Simulation summary

HSE06 predicts that the (0 1 0) Pb₂SnS₃ surface (Imm2) (8.8 Å thin film) has a ⟨d_NN⟩ of 2.798 angstrom, an extent of the slab's atomic coordinates along the surface normal of 5.690 angstrom and a minimum interatomic distance of 2.781 angstrom. HSE06 predicts that the (1 1 0) PbSn₂S₂Se surface (Cmc2₁) (17.0 Å thin film) (remark: doubtful: the cells may differ in a second way, such as a distortion that only some of them made, so their differences needn't come from the stated change) has a surface formation energy of -0.02 J/m^2. GGA-PBEsol predicts that the (1 1 0) HfCrRuAl surface (F-43m) (11.0 Å thin film) has a work function Φ of 4.43 eV. HSE06 gives the (0 1 0) ordered In₀.₅Al₀.₅N surface (Pna2₁) (6.6 Å thin film) a surface formation energy of 1.86 J/m^2. HSE06 predicts that Cu2MnSiS4 (I-42m) has a net magnetization of 0.62 μ_B/atom. HSE06+D3 predicts that As₂OSe₂ (C2/m) has an atomic volume of 21.1 Å^3/atom. GGA-PBEsol predicts that ordered In₀.₆Ga₀.₄P₀.₆Sb₀.₄ (F222) (remark: doubtful: it relaxed to a cell whose proportions differ from the given one's by over 8%) has a calculated band gap of 0.00 eV. PBE0 predicts that ordered CdSi₀.₇₅Ge₀.₂₅PAs (P1) (remark: doubtful: it includes the strain energy of another functional's geometry) has an energy of mixing ΔE_mix (reference states: CdSiPAs and CdGePAs, both in space group Cc) of 0.591 meV/atom. GGA-PBEsol gives the (001) surface of In5As3Sb2 (C2/m) (13.1 Å film) a surface formation energy of 0.40 J/m^2. r²SCAN predicts that the (0 1 0) WAlO₄ surface (Cmmm) (13.3 Å thin film) has a ⟨d_NN⟩ of 1.885 angstrom, an extent of the slab's atomic coordinates along the surface normal of 12.90 angstrom and a minimum interatomic distance of 1.774 angstrom. GGA-PBEsol gives Ti3Co5Al2 (P4/mmm) an electronic density of states near the Fermi level (within about 0.2 eV) of 0.708 states/eV per atom, a spin polarisation of the electronic states near the Fermi level of 16.60 %, a VRH shear modulus G of 79.34 GPa, an isotropic Young's modulus in the Voigt–Reuss–Hill (VRH) scheme of 208.1 GPa, a c11 of 250.5 GPa and a c12 of 168.3 GPa. HISS+SOC gives the (10-10) Nb₂W₃Mo₄ surface (P-3m1) (7.7 Å thin film) (remark: doubtful: it includes the strain energy of another functional's geometry) a surface formation energy of 3.80 J/m^2. r²SCAN gives ordered CdS₀.₂₅Se₀.₇₅ (P3m1) a cell length a of 4.295 angstrom and a c lattice constant of 28.01 angstrom. SevenNet-0 (machine-learned potential) gives ilmenite CdSnO3 (R-3) a c44 of 27.96 GPa, a Poisson's ratio (Voigt–Reuss–Hill average) of 0.365, a v_L (polycrystal) of 5.213 km/s, a polycrystalline shear wave velocity of 2.404 km/s and a Debye temperature (elastic) of 337.8 K. As measured, CdSnO3 (perovskite structure, Pnma) has a longitudinal speed of sound of 6.33 km/s (polycrystal) and a transverse speed of sound of 3.38 km/s (polycrystal). TASK predicts that the point defect Ir_Ta (site 1 of 2) in triclinic BiTaO₄ (1/4 substitution) has a total spin moment m_s of the cell of 1.998 μB and a highest spin magnetic moment among all atomic sites of 1.112 μB. vdW-DF3-opt1 gives the (11-20) BaIrGa₂ surface (R-3m) (8.6 Å thin film) (remark: doubtful: it includes the strain energy of another functional's geometry) a surface formation energy of 1.09 J/m^2.